DFT results

Q: What does r²SCAN+rVV10 give for the removal of one surface atom as Ru(g) on ruthenium (10-10) surface, bare before adsorption, with 2.2 × 10¹⁴ Cl atoms/cm² adsorbed (0.92 nm² supercell) (remark: not checked against measurements; an upper bound; its electronic state is in doubt; r2SCAN+rVV10's magnetism here may be an artefact)?
A: The ΔE_removal at the most favorable site found, with any ligands drawn from the surface is 7.92 eV.